Simulation summary

α-TiCl3 (space group R-3), 2D form, 2 layers | PBE+D3(BJ) | nearest-neighbor distance averaged over all atoms: 2.413 Å | height difference Δz between the highest and lowest atoms: 8.734 Å | average layer-to-layer distance: 5.906 Å
monoclinic NaLiAl2O4 (space group C2/m) | PBEsol | minimum optical phonon frequency ω_min at the Γ point (imaginary modes negative): 180.6 cm-1 | relative permittivity εr (electronic contribution, averaged over directions): 3.039 | long-wavelength index of refraction (isotropic average): 1.743
monoclinic W2Se3S (space group Cm) | r²SCAN+D3(BJ) | atomic volume: 20.0 Å^3/atom
monoclinic Mg3Zn2O5 (space group C2/m), (100) surface plane, 17.3 Å film | PBE (remark: doubtful: it includes the strain energy of another functional's geometry) | E_surf: 2.51 J/m^2
HfZrN2 (space group P-3m1), neutral N vacancy (next to 6 Hf), 32-atom cell, from the pure elements | PBEsol | defect formation energy: 3.79 eV
trigonal WMoN2 (space group P3m1), neutral N vacancy defect (Vac_N) (site 3 of 4), 32-atom cell | PBE | mean radial displacement of the defect's first coordination shell (positive outward): -0.020 Å | max. displacement of host atoms: 0.077 Å
ScAlPAs (space group Pmn21), (100) surface, 8.2 Å film | HSEsol (remark: doubtful: the cells may differ in a second way, such as a distortion that only some of them made, so their differences needn't come from the stated change) | calculated smallest direct gap: 1.541 eV
tetragonal RhAl2 (space group P4/mmm), neutral Rh vacancy defect (Vac_Rh), 24-atom cell | PBE | DOS near EF (about ±0.4 eV): 0.412 states/eV per atom
Pt4SeS7, neutral Pt vacancy defect (Vac_Pt) (next to 6 S) in a sheet, 36-atom cell | HSE06 (remark: doubtful) | ionisation energy: 6.58 eV
Hf4C3N (space group R-3m) | PBE | a: 3.272 Å | cell length c: 31.99 Å | mass per unit volume: 12.83 g/cc | nearest-neighbor distance averaged over all atoms: 2.286 Å | minimum interatomic distance: 2.261 Å
PdPt3GeSi3 (space group Pm) | RPBE | DOS near EF (about ±0.4 eV): 0.253 states/eV per atom
hexagonal TaSiC2 (space group P63mc), In dopant on a Si site (In_Si), 1 in 8 | PET-OMat-S (machine-learned potential) | energy of substitution: 1.90 eV
rhombohedral NaPd2O3 (space group R-3m) | MACE-MPA-0 (machine-learned potential) | bulk modulus B: 50 GPa
orthorhombic Ga2AlP3 (space group Imm2), (100) surface plane, 3.9 Å film | LDA (remark: doubtful: it includes the strain energy of another functional's geometry) | E_surf: 0.83 J/m^2
IrRuO4 (space group Cmmm) | PBE | heat of formation: -0.94 eV atom⁻¹
rhombohedral MgZnTe2 (space group R3m), (11-20) surface plane, 4.4 Å film | HSE06@PBE | electron affinity (EA): 2.77 eV